DFT results

## the gas-phase dissociative electron attachment e⁻ + MoBr(CO)4 → MoBr(CO)3⁻ + CO
B2GP-PLYP-D3(BJ)//ωB97X-D3(BJ) results
remark: not checked against measurements
minimum energy thermochemically required for the reaction at 0 K: -2.59 eV

## wurtzite AlN, point defect Na_i, charge state +1, free-carrier scattering neglected, defect concentration 1 × 10²⁰ cm⁻³, directionally averaged
r2SCAN + T-matrix and Boltzmann transport results
remark: this method missed its lab check on dopants that give free carriers; the defect's scattering is probably a little low
phonon heat conductivity at a temperature of 200 K: 369 W m-1 K-1
phonon heat conductivity at a temperature of 400 K: 155 W m-1 K-1
phonon heat conductivity at a temperature of 600 K: 101 W m-1 K-1

## gas-phase reaction Zr(NMe2)4 + H2S → Zr(NMe2)3(SH) + HNMe2
ωB97M-V//PBE0-D3(BJ) results
remark: not checked against measurements; the reactants first form a complex; the barrier from the reactants' complex may be much higher
one-step barrier height in enthalpy at 298 K with respect to the free reactants: -2.0 kJ/mol
apparent Gibbs free energy barrier of the single step at 298 K and 1 bar, relative to infinitely separated reactants: 45 kJ/mol
apparent Gibbs free energy barrier of the single step at 500 K and 1 bar, relative to infinitely separated reactants: 77 kJ/mol
apparent Gibbs free energy barrier of the single step at 700 K and 1 bar, relative to infinitely separated reactants: 108 kJ/mol

## gas-phase reaction BH3(OMe2) → BH3 + Me2O
a collision-limit estimate on CCSD(T)//PBE0-D3(BJ) results
remark: not checked against measurements
log10 of the upper limit to the high-pressure-limit rate constant (s⁻¹) at 200 °C: 8.7
log10 of the upper limit to the high-pressure-limit rate constant (s⁻¹) at 300 °C: 10.2
log10 of the upper limit to the high-pressure-limit rate constant (s⁻¹) at 400 °C: 11.2

## reaction ScI* → Sc* + I* on Al/Sc-terminated Al3Sc(111) precovered with 13.8 Al per nm², simulation cell of 1.16 nm² in the surface plane
optB88-vdW//rev-vdW-DF2 results
remark: this method puts whole depositions too far uphill
surface reaction energy ΔE, each adsorbate in its own cell: 1.10 eV

## bare NiAl(110), Mo atom (in Cl3MoO; bonded to O and 3 Cl, and to Ni and Al of the surface) of reacted MoOCl4 (split into Cl3MoO (on Al and Ni) and Cl (on Al and Ni)), coverage 1.08 per nm²
r2SCAN ΔSCF on r2SCAN+rVV10 geometries results
remark: its lab check passed, but had no case like this; its calibration, in a metal, may not carry over; other products may be lower; less sure for a transition metal in a compound
Mo 3d5/2 core-level binding energy (CLBE, Fermi-level reference, aligned to one measured peak): 228.97 eV

## amorphous In-Ga-Zn-O (In:Ga:Zn = 4:2:3), Zn atom (bonded to 4 O; 2.37 Å from the defect) at interstitial H (charge +1; as a hydroxyl; nearest metals Zn at 2.4 Å, In at 2.4 Å, In at 2.7 Å, In at 2.8 Å and In at 3.0 Å)
DFT (r2SCAN) results
remark: not checked against measurements; a learned potential made the glass; without the cell's charged background, about 0.2 eV higher per unit of positive charge; with the core hole its sign may differ
initial-state Zn 1s core-level binding energy shift relative to the Zn average in the defect-free film: 0.14 eV
initial-state ΔBE(Zn 1s) vs. the same atom without the defect: 0.15 eV

## Sb adsorbed on free-standing monolayer 1T-HfS2
r2SCAN+rVV10 + spin-orbit coupling results
remark: depends on the cell's size; such values missed their lab check
acceptor ionization energy (0/1-): 1.73 eV
charge-state transition level (0/1-) under the CBM: -0.17 eV
absolute (0/-1) transition level (vacuum level = 0): -4.91 eV

## amorphous In-Ga-Zn oxide (In:Ga:Zn = 2:1:3), In atom (bonded to 5 O and 1 H; to 6 O without the defect; 2.11 Å from the defect) at an O vacancy holding one H (charge -1; as H on metal; the missing O was bonded to 2 In and 1 Zn; nearest metals Zn at 1.8 Å, In at 2.1 Å, In at 2.3 Å, In at 3.3 Å and In at 3.4 Å)
DFT (r2SCAN) results
remark: such values missed their lab check, which had only other elements; a learned potential made the glass; metals trap two of the electrons, and in HSE06 such forms are almost never as stable as charge +1; includes a lasting rearrangement of the glass
C_Q (e²qQ/h) of ¹¹⁵In: 282 MHz
quadrupole asymmetry parameter η: 0.78

## gaseous CS2, name: carbon disulfide
binary-encounter-Bethe (BEB) theory on Hartree-Fock orbitals with an ωB97M-V threshold results
remark: not checked against measurements
total cross section for ionization by electron impact at 10 eV: 0.00492 Å²
total cross section for ionization by electron impact at 12 eV: 0.713 Å²
total cross section for ionization by electron impact at 15 eV: 1.77 Å²
total cross section for ionization by electron impact at 20 eV: 3.79 Å²
total cross section for ionization by electron impact at 30 eV: 6.36 Å²
total cross section for ionization by electron impact at 50 eV: 8.19 Å²

## amorphous In-Ga-Zn-O (In:Ga:Zn = 2:3:1), Ga atom (neighbours O at 1.89, 1.89, 1.93, 2.00 and 2.11 Å; nearest metal Ga at 2.99 Å; 2.66 Å from the defect) at interstitial H (charge 0; as H on metal; nearest metals Zn at 1.8 Å, Ga at 2.6 Å, Ga at 2.7 Å, Ga at 2.9 Å and Zn at 3.1 Å)
DFT (r2SCAN) results
remark: a learned potential made the glass; this form is never the stable one in HSE06
s contribution to the local spin moment in the PAW sphere: -0.002 electrons
p component of the local spin magnetization in the PAW sphere: -0.002 electrons
on-site d spin population (PAW sphere): 0.000 electrons

## cubic hafnium nitride HfN (Fm-3m, cubic), point defect Ti_i
RPBE on r2SCAN geometries results
remark: not checked against measurements
E_sol(Ti) vs. bulk Ti: 8.84 eV